When LiAuSn2 (P-3m1, No. 164) is calculated with DFT (LDA), the density of electronic states g(E) within roughly 0.4 eV on either side of the Fermi level is 0.359 states/eV per atom.
When the (11-20) ZrNbC2 surface (R-3m, No. 166) (9.7 Å thick) is calculated with SevenNet-l3i5 (machine-learned potential), the specific surface energy is 2.6 J/m².
We ran DFT (PBEsol) on P substituting for O (5-fold site) in RbLaTiO4 (I4mm) (1 in 20) and found that its energy of substitution is 6.2 eV.
We ran vdW-DF-cx on antimony at the tellurium position (Sb_Te) in Hf3SSe4Te (P3m1, No. 156) (1 of 4 replaced) and found that its density of electronic states g(E) within roughly 0.4 eV on either side of the Fermi level is 0.192 states/eV per atom.
When a nanosheet of BiSb5Te9 (Cm, No. 8) (1-layer slab) is calculated with r²SCAN+D3(BJ), the VBM depth below vacuum is 5.1 eV.
When antimony at the molybdenum position (Sb_Mo) (site 1 of 3) in WMo3S5Se3 (Cm, No. 8) (1 of 6 replaced) is calculated with rev-vdW-DF2, the total spin magnetic moment of the cell is 0.986 Bohr magnetons and the maximum local spin moment is 0.219 Bohr magnetons.
When MgCdZn6O8 (Cm, No. 8) is calculated with DFT (LDA), the cell volume per atom is 12 Å³ per atom.
We ran MACE-MPA-0 (machine-learned potential) on PdNi5 (C2/m, No. 12) and found that its minimum optical phonon frequency ω_min at the Γ point (imaginary modes negative) is 121.2 cm^-1.
When the (110) Mo2Cr surface (I4/mmm, No. 139) (4.3 Å thick) is calculated with rVV10 (remark: doubtful), the E_vac − EF is 4.7 eV.
We ran DFT (PBE) on cubic strontium stannate (remark: doubtful) and found that its ε(0) is 90. Measurements on SrSnO3 (Pnma) find a static permittivity of 12 (ceramic).
When cubic perovskite barium titanate is calculated with DFT (PBE), the formation enthalpy is -3.1 eV atom⁻¹. Experiment gives BaTiO3 (P4mm) a formation enthalpy of -1659.8 kJ/mol (298 K).
We ran DFT (LDA) on B1 scandium phosphide and found that its density of electronic states g(E) within roughly 0.4 eV on either side of the Fermi level is 0.148 states/eV per atom.
When InAl2As3 (I-4m2, No. 119) is calculated with DFT (PBEsol), the largest normal-mode wavenumber at the simulation cell's Brillouin-zone center is 367.3 cm^-1.
When the (010) SnSi2CGe2 surface (Imm2, No. 44) (5.8 Å thick) is calculated with DFT (PBEsol), the E_vac − EF is 4.9 eV.
We ran r²SCAN+rVV10 on nitrogen at the carbon position (N_C) (next to 2 Hf and 4 Ta) in HfTaC2 (P4/mmm, No. 123) (12.5% N doping) and found that its density of electronic states g(E) within roughly 0.4 eV on either side of the Fermi level is 0.241 states/eV per atom.
When oxygen at the phosphorus position (O_P) in NaCl-type cerium phosphide (1 of 16 replaced) is calculated with DFT (PBEsol), the total spin magnetic moment of the cell is 6.021 Bohr magnetons and the maximum local spin moment is 0.439 Bohr magnetons.